Q: What does r²SCAN give for Cr3FeCo4 (Fmm2)?
A: The average DOS within approximately ±0.4 eV of the Fermi level is 0.970 states/eV per atom.